Computed values

Q: What does PBEsol give for PdZnAs (F-43m)?
A: The logarithmic mean energy of the phonons that couple is 5.9 meV, the London penetration depth without defects is 45 nm, the coherence length without defects is 108 nm, the spread of the superconducting gap over the Fermi surface is 18 % and the product of λ and the phonons' mean square energy is 117 meV².

Q: What does r²SCAN give for Al3 Ni2 Si1 (R3m, No. 160) (spin-orbit: if heavy)?
A: The logarithmic mean energy of the phonons that couple is 24.4 meV, the London penetration depth without defects in r2SCAN, with any correction for spin-orbit coupling is 32 nm, the coherence length without defects in r2SCAN, with any correction for spin-orbit coupling is 4236 nm and the product of λ and the phonons' mean square energy in r2SCAN, with any correction for spin-orbit coupling is 319 meV².

Q: What does PBEsol give for In3 S4 (Fd-3m, No. 227)?
A: The logarithmic mean energy of the phonons that couple is 10.7 meV, the London penetration depth without defects is 81 nm, the coherence length without defects is 33 nm, the spread of the superconducting gap over the Fermi surface is 24 % and the product of λ and the phonons' mean square energy is 356 meV².

Task: estimate the r²SCAN result for B2 S3 Ta3 (P3m1, No. 156).
Answer: logarithmic mean energy of the phonons that couple 22.4 meV, London penetration depth without defects in r2SCAN 66 nm, coherence length without defects in r2SCAN 3944 nm and product of λ and the phonons' mean square energy in r2SCAN 413 meV²

Task: estimate the PBEsol result for ScNb4C4H (I4/m, No. 87).
Answer: logarithmic mean energy of the phonons that couple 33.3 meV, London penetration depth without defects 59 nm, coherence length without defects 50 nm, spread of the superconducting gap over the Fermi surface 46 % and product of λ and the phonons' mean square energy 1437 meV²

Q: What does r²SCAN give for B1 Se1 Zr2 (R-3m, No. 166) (spin-orbit: if heavy)?
A: The logarithmic mean energy of the phonons that couple is 25.3 meV, the London penetration depth without defects in r2SCAN, with any correction for spin-orbit coupling is 52 nm, the coherence length without defects in r2SCAN, with any correction for spin-orbit coupling is 3773 nm and the product of λ and the phonons' mean square energy in r2SCAN, with any correction for spin-orbit coupling is 461 meV².

Q: What does r²SCAN give for N5 Sc2 Y1 Zr2 (R-3m, No. 166) (spin-orbit: if heavy)?
A: The logarithmic mean energy of the phonons that couple is 33.5 meV, the London penetration depth without defects in r2SCAN, with any correction for spin-orbit coupling is 52 nm, the coherence length without defects in r2SCAN, with any correction for spin-orbit coupling is 286 nm, the spread of the superconducting gap over the Fermi surface in r2SCAN, with any correction for spin-orbit coupling is 113 % and the product of λ and the phonons' mean square energy in r2SCAN, with any correction for spin-orbit coupling is 849 meV².

Q: What does PBEsol give for Bi4 Pb1 Pd2 (I4/mmm, No. 139)?
A: The logarithmic mean energy of the phonons that couple is 5.7 meV, the London penetration depth without defects is 46 nm, the coherence length without defects is 171 nm, the spread of the superconducting gap over the Fermi surface is 37 % and the product of λ and the phonons' mean square energy is 46 meV².

Q: What does r²SCAN give for full-Heusler Ru2TiAl (spin-orbit: if heavy)?
A: The logarithmic mean energy of the phonons that couple is 22.4 meV, the London penetration depth without defects in r2SCAN, with any correction for spin-orbit coupling is 50 nm, the coherence length without defects in r2SCAN, with any correction for spin-orbit coupling is 195 nm, the spread of the superconducting gap over the Fermi surface in r2SCAN, with any correction for spin-orbit coupling is 56 % and the product of λ and the phonons' mean square energy in r2SCAN, with any correction for spin-orbit coupling is 309 meV².

Task: estimate the r²SCAN result for CuScTiBSe2 (P3m1) (spin-orbit: if heavy).
Answer: logarithmic mean energy of the phonons that couple 24.7 meV, London penetration depth without defects in r2SCAN, with any correction for spin-orbit coupling 63 nm, coherence length without defects in r2SCAN, with any correction for spin-orbit coupling 3771 nm and product of λ and the phonons' mean square energy in r2SCAN, with any correction for spin-orbit coupling 397 meV²

Task: estimate the PBEsol result for H3 P1 Pd6 (P4mm, No. 99).
Answer: logarithmic mean energy of the phonons that couple 27.1 meV, London penetration depth without defects 53 nm, coherence length without defects 1400 nm and product of λ and the phonons' mean square energy 830 meV²

Q: What does r²SCAN give for V3N (P21) (spin-orbit: if heavy)?
A: The logarithmic mean energy of the phonons that couple is 27.7 meV, the London penetration depth without defects in r2SCAN, with any correction for spin-orbit coupling is 81 nm, the coherence length without defects in r2SCAN, with any correction for spin-orbit coupling is 710 nm and the product of λ and the phonons' mean square energy in r2SCAN, with any correction for spin-orbit coupling is 433 meV².

Task: estimate the PBEsol result for As2 Sn3 Te1 (P-3m1, No. 164).
Answer: logarithmic mean energy of the phonons that couple 11.1 meV, London penetration depth without defects 34 nm, coherence length without defects 223 nm, spread of the superconducting gap over the Fermi surface 27 % and product of λ and the phonons' mean square energy 119 meV²

Q: What does r²SCAN give for B1 C3 Sc3 (Cmcm, No. 63) (spin-orbit: if heavy)?
A: The logarithmic mean energy of the phonons that couple is 28.1 meV and the product of λ and the phonons' mean square energy in r2SCAN, with any correction for spin-orbit coupling is 568 meV².